r2SCAN+rVV10 gives TiSr3O5 (#140) a magnetic moment of 0.00 μB per atom.
r2SCAN gives PtDy2Si3 (#69) (remark: 4f moments left out) a magnetic moment of 0.00 μB per atom.
r2SCAN+U predicts that NbCuO3 (#12) has a magnetic moment of 0.00 μB per atom.
r2SCAN gives GaPd2Te (#26) a magnetic moment of 0.00 μB per atom.
r2SCAN gives Ni4MgAs2 (#136) a magnetic moment of 0.00 μB per atom.
r2SCAN predicts that Pt4Pd5Mg2 (#2) has a magnetic moment of 0.00 μB per atom.
r2SCAN+rVV10 gives K3AuGe4 (Pmmn) a magnetic moment of 0.00 μB per atom.
r2SCAN gives Al8HfC7 (#166) a magnetic moment of 0.00 μB per atom.